Calculated properties

crystal	symmetry	system	method	remark	EA [eV]	measured
Sc$_2$AlInN$_4$(010) surface	Cm	7.8 Å film	BLYP	-	3.01	-
t-Te(10$\bar{1}$1) surface	-	9.5 Å film	r2SCAN meta-GGA	-	4.47	Te (P3121): electron affinity 4.6 eV
NaCl-type LuN(001) surface	-	11.9 Å film	r²SCAN+rVV10	-	2.96	-
NiClBr	R3m	sheet, 2 layers	PBE+D2	doubtful	5.04	-
Sn$_4$GeSeTe$_4$(11$\bar{2}$0) surface	R3m	4.3 Å film	r2SCAN meta-GGA	-	3.78	-
AgP$_2$BiSe$_6$	R$\bar{3}$	sheet, 2 layers	r²SCAN+rVV10	-	3.97	-
BN	P$\bar{6}$m2	sheet, 3 layers	PBE0@PBE	-	0.52	BN (cubic, F-43m): electron affinity -0.3 eV
Pt$_3$SSe$_5$	-	S-site P in a sheet, 1 in 4	DFT (PBEsol)	doubtful	5.14	-
hexagonal InGaO$_3$(10$\bar{1}$0) surface	-	5.8 Å film	HSE06@PBE	-	4.74	-
NaNO2	Imm2	(110) surface, 6.1 Å film	revTPSS	-	2.79	-
SnSi$_5$(100) surface	I$\bar{4}$m2	7.9 Å film, hydrogen-capped	rSCAN	-	3.63	-
zinc blende AlSb(110) surface	-	8.7 Å film	HSE06@PBE	-	3.81	electron affinity 3.65 eV (single crystal, (110) face, photoelectric threshold minus gap)
Ag2TaNbO6	R-3	(11-20) surface, 5.5 Å film	DFT (PBEsol)	-	3.44	-
SnSb$_2$Te$_4$	R$\bar{3}$m	sheet, 1 layer	TPSS	-	4.21	-
WZ AlAs(11$\bar{2}$0) surface	-	8.0 Å film	r2SCAN meta-GGA	-	3.82	AlAs (F-43m): electron affinity 3.5 eV (approximate value)
CaHfO2F2	R3m	(11-20) surface, 7.4 Å film	HSE06@PBE	-	1.13	-